DFT results

Cu3TaTe2Se2 [Cmm2] was studied in r2SCAN, where its hole effective mass in the heaviest direction equals 0.84 m₀ and its energy separation to the next band at the valence band maximum equals 0.08 eV. Within rev-vdW-DF2, orthorhombic ThSbTe [Immm] is found to have a computed Eg of 0.00 eV. Within PBEsol, cubic Ir4Zn3Ge [Im-3m] is found to have a mean linear thermal expansion coefficient at 300 K (full QHA, PBEsol) of 10.6 ppm/K and a PBEsol share of the thermal expansion from γ > 0 modes offset by γ < 0 modes at 300 K of 0.0 %. Within r2SCAN, tetragonal LaRu2P2 [I4/mmm] is found to have a formation energy from the elements of -1.16 eV per atom.